Crystal & Case & Method & Remark & Result \\
\hline
an isolated pair of neutral Cd and Lu atoms & lowest electronic state found, the interaction energy over the bare nuclei's repulsion & scalar-relativistic r²SCAN & not checked against measurements & screening function φ(0.9 Å) 0.00727; screening function φ(1 Å) 0.00500; screening function φ(1.1 Å) 0.00351; screening function φ(1.2 Å) 0.00250; screening function φ(1.3 Å) 0.00180; screening function φ(1.4 Å) 0.00130 \\
single gas-phase pair of neutral I and Au atoms & lowest electronic state found, the interaction energy over the bare nuclei's repulsion & scalar-relativistic r²SCAN & not checked against measurements & screening function φ(1.5 Å) 0.000887; screening function φ(1.6 Å) 0.000581; screening function φ(1.8 Å) 0.000207; screening function φ(2 Å) 1.82e-05; screening function φ(2.2 Å) -7.09e-05; screening function φ(2.4 Å) -0.000106 \\